Calculations on NaSiB3 (R-3m, rhombohedral) with DFT-r2SCAN yield a rigidity modulus of 74.2 GPa and a Young's modulus of 182 GPa.

Calculations on CsTlFeCrVO5(PO4) (C2/m, monoclinic) with r²SCAN+U yield a rigidity modulus of 23 GPa and a Young's modulus of 57 GPa.

With r²SCAN+U, we obtain for LiAlMo4O8 (P63mc, hexagonal) a rigidity modulus of 66 GPa and a Young's modulus of 175 GPa.

Calculations on Fe3MoO6 (Pna21) with r²SCAN+U yield a rigidity modulus of 57 GPa and a Young's modulus of 154 GPa.